DFT results

r2SCAN on r2SCAN+rVV10 geometries gives a surface Ni atom (bonded to 4 Si, and to Cl of the adsorbate; 0.2 Å above the adsorbate-free surface's top heavy atom) beside intact adsorbed GaCl3 on pristine (010) facet of Pnma NiSi (smallest lattice constant b) (coverage 0.89 per nm²) (remark: the thin slab distorts; the surface is metastable, as it has a lower form; partly dissociated, with a bond stretched by over 18%; at best metastable, as a reacted form is lower) a ground-state q_Bader(Ni) of -0.31 e and a Bader charge on core-ionised Ni, counting the hole's positive charge of 0.04 e.